First-principles data

compound; case; method; shortest B-Ni contact [Å]; shortest B-Si contact [Å]; net Bader charge of the B solute atom [e]; increase in normal expansion over the pure, solute-free grain boundary [Å]
B substituting for Si at the (011) twin boundary in MnP-type NiSi; 1.51 solute atoms per nm²; DFT (r2SCAN); 2.06; 2.44; -0.18; -0.10